Simulation summary

1. potassium hexachlorotantalate(IV) (K2TaCl6) [Fm-3m], (110) plane strained biaxially by +0.5%: DFT-LDA DOS near EF (about ±0.2 eV) 0.935 states/eV per atom
2. AgCu3S2 (silver copper sulfide) [R-3m], lattice parameters set to NaCu3S2 values: optB88-vdW DOS near EF (about ±0.2 eV) 0.130 states/eV per atom
3. Ce3Co2Zn2 intermetallic [C2/m], at 3 gigapascals: r²SCAN DOS near EF (about ±0.2 eV) 1.484 states/eV per atom
4. L10 RhV: GGA-PBEsol DOS near EF (about ±0.2 eV) 1.072 states/eV per atom, mean Fermi speed 4.458 10⁵ m/s, modulus of rigidity (Hill average) 109.5 GPa, VRH Young's modulus 287.9 GPa, stiffness matrix element C11 464.2 GPa, stiffness matrix element C12 122.2 GPa
5. NbWSe4 (niobium tungsten selenide) [Pm]: DFT-LDA DOS near EF (about ±0.2 eV) 0.504 states/eV per atom
6. SnGe [C2/m], +1.6% biaxial strain in the (001) plane, other dimensions held: GGA-PBEsol DOS near EF (about ±0.2 eV) 0.054 states/eV per atom, energy relative to the unstrained structure 4.986 meV atom⁻¹, direction-averaged in-plane stress σip (positive for tension) 1.820 GPa
7. MoPt2Co intermetallic [Cmcm]: r²SCAN DOS near EF (about ±0.2 eV) 0.918 states/eV per atom, spin polarization ratio near the Fermi energy -12.16 %, maximum atom-resolved spin moment 1.724 μ_B
8. MoIr3 intermetallic [P63/mmc], (0001) plane strained biaxially by -1%: WC (remark: doubtful: the average over energy may be far from the value at the Fermi level itself, and can even change the other way) DOS near EF (about ±0.2 eV) 0.587 states/eV per atom
9. CeN [Fm-3m], +1% biaxial strain in the (111) plane, other dimensions held: LAK DOS near EF (about ±0.2 eV) 1.294 states/eV per atom, mean Fermi speed 1.981 10⁵ m/s, energy relative to the unstrained structure 3.354 meV atom⁻¹, direction-averaged in-plane stress σip (positive for tension) 3.271 GPa
10. W2GePt3 [Cm]: GGA-PBEsol DOS near EF (about ±0.2 eV) 0.573 states/eV per atom
11. CoPdO3 (cobalt palladium oxide) [R3c]: TM DOS near EF (about ±0.2 eV) 0.658 states/eV per atom
12. Y3PbC [Pm-3m], -1.6% biaxial strain in the (110) plane: r²SCAN DOS near EF (about ±0.2 eV) 0.440 states/eV per atom, energy relative to the unstrained structure 7.533 meV atom⁻¹, direction-averaged in-plane stress σip (positive for tension) -3.206 GPa
13. Co5Al [P-62m], -2% biaxial strain in the (0001) plane: PBEsol+SOC DOS near EF (about ±0.2 eV) 1.308 states/eV per atom, maximum atom-resolved spin moment 1.341 μ_B, largest absolute orbital contribution to an atom's magnetic moment 0.066 μ_B
14. PbHgTe2 [C2/m]: GGA-PBEsol DOS near EF (about ±0.2 eV) 0.325 states/eV per atom
15. CaLaAuGa [F-43m]: optB86b-vdW DOS near EF (about ±0.2 eV) 0.652 states/eV per atom, mean Fermi speed 4.686 10⁵ m/s
16. MoNi4 intermetallic [I4/m], (110) plane strained biaxially by +1%: GGA-PBEsol DOS near EF (about ±0.2 eV) 1.046 states/eV per atom, energy relative to the unstrained structure 2.409 meV atom⁻¹, direction-averaged in-plane stress σip (positive for tension) 3.474 GPa
17. Ba2PdNiSb2 (barium palladium nickel antimonide) [P-6m2]: r²SCAN DOS near EF (about ±0.2 eV) 0.669 states/eV per atom, spin polarization ratio near the Fermi energy -39.18 %, maximum atom-resolved spin moment 0.384 μ_B
18. TiNbTe [P4/nmm]: r2SCAN+D3(BJ) DOS near EF (about ±0.2 eV) 0.759 states/eV per atom
19. MnVB6 (manganese vanadium boride) [Cm]: TPSS DOS near EF (about ±0.2 eV) 0.296 states/eV per atom, spin polarization ratio near the Fermi energy 12.88 %, maximum atom-resolved spin moment 0.978 μ_B
20. TaW2Ge (tantalum tungsten germanide) [Ama2]: GGA-PBEsol DOS near EF (about ±0.2 eV) 0.415 states/eV per atom
21. Sc5SiSeS3 [Cm], under biaxial strain of -3.6% in the (010) plane, other dimensions fixed: r²SCAN DOS near EF (about ±0.2 eV) 0.384 states/eV per atom, direction-averaged in-plane stress σip (positive for tension) -11.15 GPa
22. Hf3VNi4 intermetallic [P4/mmm]: HSE DOS near EF (about ±0.2 eV) 0.499 states/eV per atom, spin polarization ratio near the Fermi energy -0.91 %, maximum atom-resolved spin moment 2.052 μ_B
23. W2FeB2 [P4/mbm], +1.5% uniaxial strain along [001], other dimensions held: DFT-LDA DOS near EF (about ±0.2 eV) 0.591 states/eV per atom, spin polarization ratio near the Fermi energy -49.20 %, maximum atom-resolved spin moment 1.278 μ_B, energy relative to the unstrained structure 3.726 meV atom⁻¹, stress along the uniaxial loading direction (positive for tension) 7.413 GPa
24. Co4Ni3Pd [P2/m]: GGA-PBEsol DOS near EF (about ±0.2 eV) 1.073 states/eV per atom, spin polarization ratio near the Fermi energy -72.73 %, maximum atom-resolved spin moment 1.731 μ_B
25. FeRhPdMn [I-4m2], at 9 GPa: r2SCAN-L DOS near EF (about ±0.2 eV) 0.642 states/eV per atom, mean Fermi speed 3.437 10⁵ m/s, spin polarization ratio near the Fermi energy 30.77 %, maximum atom-resolved spin moment 3.430 μ_B
26. NbRb2Br2I4 [C2/m], under uniaxial strain of +1% in the [100] direction: vdW-DF-cx DOS near EF (about ±0.2 eV) 0.989 states/eV per atom
27. Ba2AgHg4Sb3 (barium silver mercury antimonide) [P-4m2], lattice parameters set to Ba2AgAu4Sb3 values: r²SCAN (remark: doubtful) DOS near EF (about ±0.2 eV) 0.379 states/eV per atom
28. PtCdIn intermetallic [P4/nmm]: HSE DOS near EF (about ±0.2 eV) 0.407 states/eV per atom
29. Co3Pt2Si5 (cobalt platinum silicide) [C2/m]: v2-sregTM DOS near EF (about ±0.2 eV) 0.423 states/eV per atom
30. Sc2HfIn [P4/mmm]: MS0 DOS near EF (about ±0.2 eV) 0.867 states/eV per atom, mean Fermi speed 3.476 10⁵ m/s
31. Y2ZnIn intermetallic [Fm-3m]: AM05 DOS near EF (about ±0.2 eV) 0.734 states/eV per atom, mean Fermi speed 3.166 10⁵ m/s
32. RuNiCu3Al5 intermetallic [P4mm]: r2SCAN+rVV10 DOS near EF (about ±0.2 eV) 0.205 states/eV per atom